Task: estimate the r2SCAN result for a hexagonal Ti3C2Sb(0001) slab (No. 194).
Answer: electron work function 5.22 eV